Simulation summary

MS2 gives a freestanding sheet of ReSnS4 a work function of 5.62 eV.
PBEsol predicts that a freestanding sheet of TaZrHfS6 (+3% biaxial strain in its plane) has a work function of 5.31 eV.